- AlCa<sub>2</sub>SbO<sub>6</sub> in #14: HSE06 K<sub>HSE06</sub> 183 GPa, elastic shear modulus μ at the HSE06 level 106 GPa, HSE06 Young's modulus 266 GPa